AlGaO3 (space group R32) by GGA-PBE -> effective mass of electrons 0.30 m_0
ordered GaP0.5As0.5 (space group P-4m2) by revTPSS -> effective mass of electrons 0.08 m_0